1. Ag2Pd5Te [I4mm], neutral Ag vacancy (V_Ag), 32-atom cell: r2SCAN+D3(BJ) density of states within about 0.4 eV of the Fermi level 0.436 states/eV per atom
2. CaB2S4 [Cc], neutral Ca vacancy (V_Ca), 42-atom cell, from the pure elements: N12 (remark: doubtful: it includes the strain energy of another functional's geometry) formation energy 5.79 eV
3. GaNi4Ta(100) [C2/m], 8.5 Å film: HISS (remark: doubtful: the k-mesh, or the interpolation on it, may be too coarse) work function 4.74 eV
4. Al4AgCu3Pt2Rh2Ti4 [I-42m]: HISS+SOC (remark: doubtful: it includes the strain energy of another functional's geometry) energy of mixing from Ti2RhPtCu2Al2 and Ti2RhPtAg2Al2 in the P-4m2 structure 4.980 meV/atom
5. MnCuNaSe2 [Cm]: DFT-LDA largest spin moment on one atom 4.084 μB
6. MgSiPAs(010) [Cc], 4.1 Å film: r2SCAN meta-GGA ionization potential 5.75 eV
7. Sn3TaS4Se4 [P2/m], neutral S vacancy (V_S) (next to 3 Sn), 24-atom cell: SOGGA density of states within about 0.4 eV of the Fermi level 0.299 states/eV per atom
8. GaNi8Pt2(110) [C2/m], 3.5 Å film: HSE06 hybrid DFT density of states within about 0.2 eV of the Fermi level 0.296 states/eV per atom, spin polarisation near the Fermi level -1.18 %, largest spin moment on one atom 1.020 μB
9. Al3Pt4Sr2Si [C222], neutral Si interstitial (Si_i), 30-atom cell: DFT (PBEsol) largest shift of a host atom 0.532 Å
10. Cu3CrSe4 [P-43m], Ga replacing Cr (Ga_Cr), 1 in 4: PBEsol+DMFT largest lasting moment of a d shell in the paramagnet 1.307 μB, largest instantaneous moment of a d shell 2.330 μB
11. Mn3FeSe4F4 [P3m1]: rev-vdW-DF2 calculated band gap 0.00 eV
12. 1T-PtSe2 [P-3m1], Ta substituting for Pt, 1 in 18: SevenNet-0 (machine-learned potential) (remark: doubtful: it includes the strain energy of another functional's geometry) substitution energy -1.27 eV